Within LAK on r2SCAN geometries, an H atom (neighbours Ga at 1.62 Å (which has 4 O); nearest O at 2.45 and 2.46 Å) at an O vacancy holding one H (charge +1; as H on metal; the missing O was bonded to 3 Ga and 1 Zn; nearest metals Ga at 1.8 Å, Ga at 2.2 Å, Ga at 2.3 Å, Zn at 2.3 Å and Ga at 2.9 Å) in a-InGaZnO (In:Ga:Zn = 1:3:2) (remark: such values missed their lab check, which had only other elements; a learned potential made the glass) is found to have a C_Q(²H) of 0.064 MHz and a η$_{Q}$ of 0.11.
Within LAK on r2SCAN geometries, an H atom (neighbours Ga at 1.70 Å (which has 4 O), In at 2.00 Å (4 O); nearest O at 2.57 and 2.75 Å) at an O vacancy holding one H (charge +1; as H on metal; the missing O was bonded to 2 In and 1 Ga; nearest metals Ga at 1.9 Å, In at 2.1 Å, In at 2.7 Å, In at 3.5 Å and In at 3.6 Å) in amorphous InGaZnO4 (remark: such values missed their lab check, which had only other elements; a learned potential made the glass) is found to have a C_Q(²H) of 0.045 MHz and a η$_{Q}$ of 0.69.
Within HSE06 on r2SCAN geometries, an H atom (neighbours Ga at 1.62 Å (which has 3 O), In at 2.02 Å (5 O); nearest O at 2.56 and 2.67 Å) at an O vacancy holding one H (charge +1; as H on metal; the missing O was bonded to 1 In and 2 Ga; nearest metals Ga at 1.8 Å, In at 2.0 Å, Ga at 2.7 Å, Zn at 3.2 Å and In at 3.3 Å) in amorphous In-Ga-Zn oxide (In:Ga:Zn = 2:1:1) (remark: such values missed their lab check, which had only other elements; a learned potential made the glass) is found to have a C_Q(²H) of 0.072 MHz and a η$_{Q}$ of 0.24.
An H atom (neighbours Zn at 1.65 Å (which has 3 O), Zn at 1.87 Å (4 O); nearest O at 2.53 and 2.72 Å) at interstitial H (charge -1; as H on metal; nearest metals Zn at 1.6 Å, Zn at 1.9 Å, Zn at 2.6 Å, Zn at 2.8 Å and Zn at 2.9 Å) in a-InGaZnO (In:Ga:Zn = 1:1:4) was studied in HSE06 on r2SCAN geometries (remark: such values missed their lab check, which had only other elements; a learned potential made the glass; usually not the lowest form at this charge; includes a lasting rearrangement of the glass), where its C_Q(²H) equals 0.057 MHz and its η$_{Q}$ equals 0.29.
Within r²SCAN, an H atom (of a hydroxyl; nearest O at 1.006 and 1.57 Å; its O has Ga at 1.84 Å (which has 4 O), Ga at 1.87 Å (5 O)) at interstitial H (charge +1; as a hydroxyl; nearest metals Ga at 2.3 Å, Ga at 2.4 Å, Ga at 2.4 Å, Ga at 2.8 Å and Ga at 3.0 Å) in amorphous Ga2O3 (remark: such values missed their lab check, which had only other elements; a learned potential made the glass) is found to have a C_Q(²H) of 0.177 MHz and a η$_{Q}$ of 0.11.
An H atom (neighbours In at 1.92 Å (which has 5 O), In at 2.28 Å (5 O), In at 2.34 Å (5 O); nearest O at 2.63 and 2.74 Å) at an O vacancy holding one H (charge +1; as H on metal; the missing O was bonded to 3 In and 1 Zn; nearest metals In at 2.1 Å, In at 2.3 Å, Zn at 2.3 Å, In at 2.4 Å and Zn at 3.2 Å) in a-InGaZnO (In:Ga:Zn = 4:2:3) was studied in r²SCAN (remark: such values missed their lab check, which had only other elements; a learned potential made the glass), where its C_Q(²H) equals 0.025 MHz and its η$_{Q}$ equals 0.19.
Within r²SCAN, an H atom (of a hydroxyl; nearest O at 0.971 and 2.29 Å; its O has In at 2.23 Å (which has 6 O), In at 2.35 Å (6 O), In at 2.41 Å (6 O)) at interstitial H (charge +1; as a hydroxyl; nearest metals In at 2.5 Å, In at 2.6 Å, In at 2.6 Å, In at 2.9 Å and In at 3.1 Å) in a-InGaZnO (In:Ga:Zn = 10:1:1) (remark: such values missed their lab check, which had only other elements; a learned potential made the glass) is found to have a C_Q(²H) of 0.282 MHz and a η$_{Q}$ of 0.04.
An H atom (of a hydroxyl; nearest O at 0.977 and 2.23 Å; its O has In at 2.20 Å (which has 6 O), In at 2.27 Å (6 O), In at 2.37 Å (5 O)) at interstitial H (charge +1; as a hydroxyl; nearest metals In at 2.5 Å, In at 2.7 Å, In at 2.7 Å, In at 2.9 Å and In at 3.2 Å) in amorphous In-Ga oxide (In:Ga = 3:1) was studied in HSE06 on r2SCAN geometries (remark: such values missed their lab check, which had only other elements; a learned potential made the glass), where its C_Q(²H) equals 0.264 MHz and its η$_{Q}$ equals 0.05.
An H atom (neighbours Ga at 1.65 Å (which has 3 O), Zn at 1.82 Å (3 O), In at 2.22 Å (5 O); nearest O at 2.62 and 2.66 Å) at an O vacancy holding one H (charge -1; as H on metal; the missing O was bonded to 1 In, 1 Ga and 2 Zn; nearest metals Zn at 2.0 Å, Ga at 2.0 Å, In at 2.1 Å, Zn at 2.3 Å and Zn at 3.4 Å) in amorphous In-Ga-Zn oxide (In:Ga:Zn = 1:1:2) was studied in r²SCAN (remark: such values missed their lab check, which had only other elements; a learned potential made the glass; it may ionize in a larger cell; metals trap two of the electrons, and in HSE06 such forms are almost never as stable as charge +1), where its C_Q(²H) equals 0.061 MHz and its η$_{Q}$ equals 0.63.
Within r²SCAN, an H atom (neighbours Ga at 1.76 Å (which has 4 O), In at 1.98 Å (4 O); nearest O at 2.47 and 2.53 Å) at interstitial H (charge -1; as H on metal; nearest metals Ga at 1.8 Å, In at 2.0 Å, In at 2.7 Å, In at 3.1 Å and In at 3.4 Å) in amorphous In-Ga oxide (In:Ga = 1:1) (remark: such values missed their lab check, which had only other elements; a learned potential made the glass; usually not the lowest form at this charge; includes a lasting rearrangement of the glass) is found to have a C_Q(²H) of 0.066 MHz and a η$_{Q}$ of 0.05.
An H atom (neighbours In at 1.80 Å (which has 4 O), In at 2.25 Å (5 O); nearest O at 2.59 and 2.62 Å) at an O vacancy holding two H (charge +2; as one H on metal and a hydroxyl; the missing O was bonded to 4 In; nearest metals In at 2.0 Å, In at 2.3 Å, In at 2.4 Å, In at 3.0 Å and In at 3.7 Å) in In$_{2}$O$_{3}$ in the amorphous phase was studied in r²SCAN (remark: such values missed their lab check, which had only other elements; a learned potential made the glass), where its C_Q(²H) equals 0.042 MHz and its η$_{Q}$ equals 0.29.
An H atom (of a hydroxyl; nearest O at 0.981 and 1.93 Å; its O has Zn at 1.96 Å (which has 4 O), Zn at 2.10 Å (5 O), Zn at 2.13 Å (4 O)) at interstitial H (charge +1; as a hydroxyl; nearest metals Zn at 2.5 Å, Zn at 2.5 Å, Zn at 2.6 Å, Zn at 2.6 Å and Zn at 2.6 Å) in amorphous indium zinc oxide with an atomic In:Zn ratio of 1:3 was studied in HSE06 on r2SCAN geometries (remark: such values missed their lab check, which had only other elements; a learned potential made the glass; includes a lasting rearrangement of the glass), where its C_Q(²H) equals 0.243 MHz and its η$_{Q}$ equals 0.04.
Within r²SCAN, an H atom (neighbours Zn at 1.65 Å (which has 3 O), In at 2.03 Å (5 O); nearest O at 2.57 and 2.77 Å) at interstitial H (charge -1; as H on metal; nearest metals Zn at 1.6 Å, In at 2.0 Å, In at 3.3 Å, Ga at 3.4 Å and In at 3.6 Å) in a-InGaZnO (In:Ga:Zn = 2:2:1) (remark: such values missed their lab check, which had only other elements; a learned potential made the glass; usually not the lowest form at this charge; includes a lasting rearrangement of the glass) is found to have a C_Q(²H) of 0.065 MHz and a η$_{Q}$ of 0.17.
An H atom (neighbours In at 1.85 Å (which has 4 O), Zn at 1.86 Å (4 O); nearest O at 2.72 and 2.80 Å) at an O vacancy holding two H (charge +2; as one H on metal and a hydroxyl; the missing O was bonded to 2 In and 1 Zn; nearest metals Zn at 1.9 Å, In at 2.0 Å, In at 2.3 Å, In at 3.2 Å and In at 3.4 Å) in amorphous indium zinc oxide with an atomic In:Zn ratio of 1:1 was studied in LAK on r2SCAN geometries (remark: such values missed their lab check, which had only other elements; a learned potential made the glass), where its C_Q(²H) equals 0.051 MHz and its η$_{Q}$ equals 0.48.
Within HSE06 on r2SCAN geometries, an H atom (neighbours In at 1.86 Å (which has 5 O), In at 2.12 Å (5 O); nearest O at 2.46 and 2.62 Å) at interstitial H (charge -1; as H on metal; nearest metals In at 1.9 Å, In at 2.1 Å, In at 2.9 Å, In at 3.2 Å and In at 3.7 Å) in a-InGaZnO (In:Ga:Zn = 3:1:1) (remark: such values missed their lab check, which had only other elements; a learned potential made the glass; usually not the lowest form at this charge; includes a lasting rearrangement of the glass) is found to have a C_Q(²H) of 0.034 MHz and a η$_{Q}$ of 0.67.